With PET-MAD-S 1.6 (machine-learned potential), we obtain for monoclinic CsKLi4LaAcAs4 (Cm, monoclinic) an elastic Debye temperature θ$_{D}$ of 248.9 K.
Calculations on ZrTa (P4/nmm) with GGA-PBEsol yield an elastic Debye temperature θ$_{D}$ of 252.6 K.
With PET-OMAD-S (machine-learned potential), we obtain for Al$_{3}$P$_{2}$As (Pmm2) an elastic Debye temperature θ$_{D}$ of 449.5 K.
With GGA-PBEsol, we obtain for BaYPd2Al4 (Amm2) an elastic Debye temperature θ$_{D}$ of 283.6 K.
Calculations on Lu2TeH4 (R-3m) with GGA-PBEsol yield an elastic Debye temperature θ$_{D}$ of 375.8 K.
With GGA-PBEsol, we obtain for Pd2Pt2Al (C2/m) an elastic Debye temperature θ$_{D}$ of 264.9 K.
Calculations on Al$_{4}$NP$_{3}$ (Amm2) with GGA-PBEsol yield an elastic Debye temperature θ$_{D}$ of 563.5 K.
Calculations on CaIn4Sb2 (C2/m) with PET-MAD-S 1.6 (machine-learned potential) yield an elastic Debye temperature θ$_{D}$ of 151.9 K.
Calculations on CdGe$_{2}$SiP$_{4}$ (Fmm2) with GGA-PBEsol yield an elastic Debye temperature θ$_{D}$ of 335.1 K.
With GGA-PBEsol, we obtain for Cs$_{2}$RbKCl$_{4}$ (P2/m) an elastic Debye temperature θ$_{D}$ of 159.3 K.
Calculations on orthorhombic SnS (Pnma) (under 3 GPa) with GGA-PBEsol yield an elastic Debye temperature θ$_{D}$ of 280.7 K. In experiments on SnS (Pnma) at ambient pressure, the Debye temperature is 190 K (effective lattice temperature seen by Sn, high-temperature region, 119Sn Mössbauer recoil-free fraction).
Calculations on K$_{2}$GaAlO$_{4}$ (P2/m) with GGA-PBEsol yield an elastic Debye temperature θ$_{D}$ of 596.8 K.
With GGA-PBEsol, we obtain for TaTiPd$_{2}$ (P4mm) an elastic Debye temperature θ$_{D}$ of 332.1 K.
With GGA-PBEsol, we obtain for ordered Sc$_{0.5}$In$_{0.5}$N (R$\bar{3}$m) an elastic Debye temperature θ$_{D}$ of 593.6 K.
With HSE, we obtain for Nb$_{5}$Mn (Cmmm) an elastic Debye temperature θ$_{D}$ of 282.1 K.
Calculations on Ca$_{2}$La$_{2}$CuAgP$_{4}$ (Cm) with GGA-PBEsol yield an elastic Debye temperature θ$_{D}$ of 281.3 K.
Calculations on CoFe$_{2}$Cu$_{2}$ (P2/m) with EAM (force field) yield an elastic Debye temperature θ$_{D}$ of 326.3 K.
Calculations on Ba$_{2}$SnPbO$_{6}$ (Fm$\bar{3}$m) with GGA-PBEsol yield an elastic Debye temperature θ$_{D}$ of 429.7 K.
Calculations on InGaP$_{2}$O$_{8}$ (C2) with GGA-PBEsol yield an elastic Debye temperature θ$_{D}$ of 283.4 K.
With GGA-PBEsol, we obtain for ScGe$_{2}$NbO$_{8}$ (I$\bar{4}$m2) an elastic Debye temperature θ$_{D}$ of 608.4 K.
Calculations on Be$_{2}$CdZnS$_{4}$ (P3m1) with GGA-PBEsol yield an elastic Debye temperature θ$_{D}$ of 386.5 K.
With GGA-PBEsol, we obtain for SrZrPt$_{2}$ (P4/mmm) an elastic Debye temperature θ$_{D}$ of 223.0 K.
With GGA-PBEsol, we obtain for TaNiIr$_{2}$ (I$\bar{4}$m2) an elastic Debye temperature θ$_{D}$ of 371.7 K.
With GGA-PBEsol, we obtain for Pt$_{4}$AgCu$_{5}$ (Pmmm) an elastic Debye temperature θ$_{D}$ of 296.1 K.